Calculated properties

Compound; Space group; Case; Method; Remark; Result
Y4O4I3Br; Cm; -; DFT (LDA); doubtful: it includes the strain energy of another functional's geometry; energy of formation -3.17 eV per atom
B2 CoGa; -; under biaxial strain of +2% in the (111) plane; GW (G₀W₀@PBEsol); -; "density of states within about 0.2 eV of the Fermi level 0.728 states/eV per atom; mean Fermi velocity 2.195 10⁵ m/s"
HfRuCoGa; F-43m; -; DFT (r2SCAN); -; volume 14.3 Å³ per atom
LuMoO4F; P-1, #2; -; hybrid DFT (HSE06); -; energy of formation -2.87 eV per atom